At the r2SCAN+U+rVV10 level, the manganese titanium chloride MnTi2Cl6 (space group C2/m, No. 12) shows a crystallographic density Dx of 2.93 g/cc and an energy above the convex hull of competing phases of 0 meV/atom.